InICl₂ [C2/m, no. 12] by r2SCAN+rVV10 -> In 5s orbital occupancy per atom 0.9, normalized first moment of the occupied In 5s projected density of states about the VBM -5.89 eV, In 5p orbital occupancy per atom 1.5, I 5p orbital occupancy per atom 5.1, normalized first moment of the occupied I 5p projected density of states about the VBM -1.02 eV, Cl 3p orbital occupancy per atom 5.4
Ti5MoGa2 [P-4m2] by r2SCAN -> Ga 4p orbital occupancy per atom 2.7, occupied Ga 4p band center relative to the Fermi level -2.60 eV
Pt₆Co₂V [C2/m, no. 12] by r2SCAN -> V 3d orbital occupancy per atom 3.8, occupied V 3d band center relative to the Fermi level -2.53 eV, Co 3d orbital occupancy per atom 7.6, occupied Co 3d band center relative to the Fermi level -2.67 eV, Pt 5d orbital occupancy per atom 8.9, occupied Pt 5d band center relative to the Fermi level -3.86 eV
C₈H₈Br₂N₄O₂Re [C2/c, no. 15] by r2SCAN+rVV10 -> Re 5d orbital occupancy per atom 5.5, normalized first moment of the occupied Re 5d projected density of states about the VBM -2.90 eV, C 2p orbital occupancy per atom 2.6, normalized first moment of the occupied C 2p projected density of states about the VBM -5.99 eV, O 2p orbital occupancy per atom 4.5, normalized first moment of the occupied O 2p projected density of states about the VBM -6.54 eV
BiMg₁₆La₂ [R3m, no. 160] by r2SCAN -> Bi 6p orbital occupancy per atom 4.5, occupied Bi 6p band center relative to the Fermi level -3.08 eV
Sn₄AlNi₃La₂ [P4̄m2, no. 115] by r2SCAN -> Al 3p orbital occupancy per atom 2.1, occupied Al 3p band center relative to the Fermi level -3.93 eV, Sn 5s orbital occupancy per atom 1.3, occupied Sn 5s band center relative to the Fermi level -7.89 eV, Sn 5p orbital occupancy per atom 2.9, occupied Sn 5p band center relative to the Fermi level -3.09 eV
Ni₉LaGe₄ [I4/mcm, no. 140] by r2SCAN -> Ge 4s orbital occupancy per atom 1.4, occupied Ge 4s band center relative to the Fermi level -9.69 eV, Ge 4p orbital occupancy per atom 3.1, occupied Ge 4p band center relative to the Fermi level -4.37 eV
TiCaN₂ [P4/nmm, no. 129] by r2SCAN -> Ti 3d orbital occupancy per atom 2.3, normalized first moment of the occupied Ti 3d projected density of states about the VBM -2.89 eV, N 2p orbital occupancy per atom 4.4, normalized first moment of the occupied N 2p projected density of states about the VBM -2.25 eV
TlAg3TiSe4 [P-43m] by r2SCAN+rVV10 -> Tl 6s orbital occupancy per atom 1.9, normalized first moment of the occupied Tl 6s projected density of states about the VBM -4.64 eV, Tl 6p orbital occupancy per atom 0.9, Ag 4d orbital occupancy per atom 9.8, normalized first moment of the occupied Ag 4d projected density of states about the VBM -3.64 eV, Ti 3d orbital occupancy per atom 2.8
Ti₆As₂O [C2/m, no. 12] by r2SCAN -> Ti 3d orbital occupancy per atom 2.9, occupied Ti 3d band center relative to the Fermi level -1.68 eV, As 4s orbital occupancy per atom 1.5, occupied As 4s band center relative to the Fermi level -12.29 eV, As 4p orbital occupancy per atom 3.8, occupied As 4p band center relative to the Fermi level -4.40 eV
InAu₄Zr [Cmmm, no. 65] by r2SCAN -> In 5p orbital occupancy per atom 2.5, occupied In 5p band center relative to the Fermi level -4.47 eV
Rb2CuAuBr6 [I4/mmm] by r2SCAN+rVV10 -> Br 4p orbital occupancy per atom 5.5, normalized first moment of the occupied Br 4p projected density of states about the VBM -2.52 eV
InDy₃C [Pm3̄m, no. 221] by r2SCAN -> Dy 5d orbital occupancy per atom 1.9, In 5s orbital occupancy per atom 1.2, occupied In 5s band center relative to the Fermi level -5.27 eV, In 5p orbital occupancy per atom 2.6, occupied In 5p band center relative to the Fermi level -1.13 eV, C 2p orbital occupancy per atom 3.3
C2H12MoN6O4 [P21/m] by r2SCAN+rVV10 -> Mo 4d orbital occupancy per atom 3.5, normalized first moment of the occupied Mo 4d projected density of states about the VBM -3.31 eV, C 2p orbital occupancy per atom 1.8, normalized first moment of the occupied C 2p projected density of states about the VBM -6.00 eV, O 2p orbital occupancy per atom 4.8, normalized first moment of the occupied O 2p projected density of states about the VBM -1.75 eV
C₁₀H₁₁NO₄ [P1̄, no. 2] by r2SCAN+rVV10 -> C 2p orbital occupancy per atom 2.6, normalized first moment of the occupied C 2p projected density of states about the VBM -4.86 eV, H 1s orbital occupancy per atom 0.7, normalized first moment of the occupied H 1s projected density of states about the VBM -5.21 eV, O 2p orbital occupancy per atom 4.6, normalized first moment of the occupied O 2p projected density of states about the VBM -3.59 eV
W₂InCuO₈ [C2/c, no. 15] by r2SCAN -> Cu 3d orbital occupancy per atom 9.6, normalized first moment of the occupied Cu 3d projected density of states about the VBM -0.82 eV, In 5s orbital occupancy per atom 0.5, normalized first moment of the occupied In 5s projected density of states about the VBM -7.94 eV, In 5p orbital occupancy per atom 0.7, normalized first moment of the occupied In 5p projected density of states about the VBM -6.55 eV